Calculated properties

Y2MgRhO6 (R3) | r²SCAN | m_h (∥ ab) 4.2 m0 | m*_h,∥c 3.1 m0
LiAuCm4O8 (Cmmm) | r²SCAN | hole effective mass along the a axis 1.8 m0 | m*_h,∥c 1.8 m0